Computed values

monoclinic HfO2 in P21/c, Ba on Hf's site next to Sn on Hf's site, charge -1, spin 1/2, about C1 symmetry, nucleus: Hf with 8 O at 2.05 to 2.85 Å, 2.14 Å from the atom with the most spin
functional: HSE06
remark: the isotropic part lacks core polarization
¹⁷⁷Hf isotropic hyperfine parameter a_iso: -10.5 MHz
¹⁷⁷Hf anisotropic hyperfine parameter b (A∥ = a + 2b): -0.53 MHz